the orthorhombic Ca2Zn3Si(1 1 1) surface in #69 (outermost layer ZnSi, subsurface 2 Ca) was studied in r²SCAN, where its directionally averaged tensile surface stress equals 0.2 N/m. The (010) surface of CaMoO3 in Pnma (ending in CaO over O) was studied in r²SCAN, where its work function Φ equals 1.79 eV. An O self-interstitial (O_i) in monoclinic AlV3O9 in #15 was studied in HSE06, where its trap level E_t − E_v (+2/+1) equals 0.19 eV, its trap depth E_c − E_t (+2/+1) equals 3.71 eV, its trap level E_t − E_v (+1/0) equals 1.90 eV, its donor ionization energy (+1/0) equals 2.00 eV, its trap level E_t − E_v (0/-2) equals 2.38 eV and its trap depth E_c − E_t (0/-2) equals 1.52 eV. Mn(OH)Br in C2/m was studied in HSE06, where its calculated energy band gap of an isolated layer equals 4.39 eV. Within HSE06, the monoclinic Mg2P2Se6(0 0 1) surface in #12 (outermost layer 3 Se, subsurface P, from the bulk band edges) is found to have an E_vac − E_VBM of 6.53 eV. Within r²SCAN, the tetragonal BaPr2ZnO5(1 0 2) surface in #140 (outermost layer Pr, subsurface O) is found to have a specific surface energy of 1.10 J/m². Within r2SCAN+U, the neutral K vacancy (Vac_K) in orthorhombic KV(HPO3)2 in #36 (K-rich chemical potentials) is found to have a net magnetic moment change Δμ of -1 μ_B. Within r2SCAN+rVV10 with HSE06 band edges, substitutional Cl on the S site (Cl_S) in monoclinic Ba2P2S6 (barium hexathiohypodiphosphate) in #14 (Wyckoff site 4e at 0.14, 0.21, 0.96, growth conditions giving the lowest defect formation energy) is found to have a charge-state +1 formation energy (E_F at the VB maximum) of -0.59 eV, a charge-state 0 formation energy (E_F at the VB maximum) of 1.38 eV and a charge-state -1 formation energy (E_F at the VB maximum) of 3.60 eV. Within HSE06, substitutional Cr on the vanadium site (Cr_V) in monoclinic LaV3O9 in #11 (4f site at (0.44, 0.57, 0.3)) is found to have a trap level E_t − E_v (+1/0) of 1.62 eV, a donor ionization energy (+1/0) of 2.58 eV, an acceptor ionization energy (0/-1) of 2.82 eV and a trap depth E_c − E_t (0/-1) of 1.39 eV. Within r²SCAN, the trigonal Cs2TcF6(01-11) surface in #164 (outermost layer 2 F, subsurface F) is found to have a change in distance of the outermost F atoms from the slab midplane on relaxation of -0.08 Å. Within HSE06, Sn on Al's site in wurtzite AlN in P63mc (remark: shallow levels aren't counted) is found to have a highest charge state in which the defect is stable of 1 e and a lowest charge at which the defect is stable of -1 e. Ti hopping between interstitial positions in HfSiO4 (hafnium silicate) (zircon-type, +4 charge state) was studied in HSE06 (remark: r2SCAN's barrier changed by +0.55 eV from the smaller supercell to the larger, so it may not be converged in the cell's size; this method missed its lab check), where its energy barrier to migration along [0 0 1] equals 1.20 eV. Within HSE06, a (0 0 1)-oriented surface of monoclinic ErO(OH) (erbium oxyhydroxide) in #11 (outermost layer O, subsurface H, from the bulk band edges) (remark: 4f levels left out) is found to have an electron affinity of -0.20 eV. the rhombohedral Hf4TaC5(0001) surface in #166 (outermost layer half a plane of Hf, subsurface C and Ta) was studied in r²SCAN, where its work function Φ equals 3.51 eV. Within r²SCAN, orthorhombic Sc4BiS2 in #63 is found to have a minimum scandium–sulfur bond distance d_min of 2.50 Å and a minimum scandium–bismuth bond distance d_min of 2.94 Å. Substitutional Li on the Ca site (Li_Ca) in wollastonite (calcium metasilicate) in #2 (Wyckoff position 2i (0.03, 0.25, 0.01), at the chemical potential limit that most favours the defect) was studied in r2SCAN with HSE06 band edges (remark: further charges may be stable), where its charge-state 0 formation energy (E_F at the VB maximum) equals 1.70 eV and its charge-state -1 formation energy (E_F at the VB maximum) equals 3.72 eV. Substitutional Cl on the O site (Cl_O) in rhombohedral GaAl3O6 in #148 (18f (0.0, 0.31, 0.13), growth conditions giving the lowest defect formation energy) was studied in r2SCAN with HSE06 band edges, where its formation energy ΔE_f with the Fermi level at the center of the bandgap equals 3.55 eV. the cubic GaTaF6(1 1 0) surface in #225 (outermost layer 2 F, subsurface GaTaF2, from the bulk band edges) was studied in r²SCAN, where its E_vac − E_VBM equals 8.10 eV. Within HSE06, S on F's site in K3Zn2F7 in I4/mmm (site 4e at 0 0 0.31) is found to have a trap level E_t − E_v (+2/+1) of 0.13 eV, a trap depth E_c − E_t (+2/+1) of 6.50 eV, a trap level E_t − E_v (+1/0) of 1.97 eV, a donor ionization energy (+1/0) of 4.66 eV, an acceptor ionization energy (0/-1) of 3.31 eV and a trap depth E_c − E_t (0/-1) of 3.31 eV. A random alloy of CuW0.875Mo0.125O4 in #2 was studied in r²SCAN, where its mixing energy equals 0.2 meV per atom, its alloy interaction parameter equals 0.013 eV per shared site, its spin magnetisation per atom equals 0.00 μB per atom, its crystallographic density D_x equals 7.47 g/cc and its relative volume of mixing ΔV_mix/V_Vegard equals 0.0 %. the tetragonal Y5Ni2Bi(0 0 1) surface in #140 (outermost layer Bi, subsurface 2 Y) was studied in r²SCAN, where its work function Φ equals 4.50 eV. the monoclinic SnGeO3(2 1 0) surface in #14 (outermost layer 2 O, subsurface Sn2Ge2, from the bulk band edges) was studied in r2SCAN+rVV10, where its E_vac − E_VBM equals 5.66 eV. Within r²SCAN, a (1 1 0)-oriented surface of tetragonal W2B (ditungsten boride) in #140 (outermost layer half a plane of W, subsurface 2 B and, on the other side, outermost layer half a plane of W, subsurface 2 W) is found to have a mean E_surf of 3.78 J/m² and a mean tensile surface stress averaged over in-plane directions of 3.3 N/m. The (010) surface of ZnFe2(SeO3)4 in Pc (ending in 2 O over Se, from the bulk band edges) was studied in HSE06, where its E_vac − E_VBM equals 8.17 eV.